Computed values

Q: What does r2SCAN give for the oxygen vacancy near the interface between nitrided SiO2 and the polar faces of 4H-SiC (in amorphous SiO2, 2.0 Å from interface 1 (nitrided SiO2 on Si-face 4H-SiC(0001)), site bonded to 2 Si) (remark: one site in one model; shallow levels aren't counted; probably a metastable form)?
A: The stable charge with the Fermi level at the VBM of 4H-SiC is 2 e.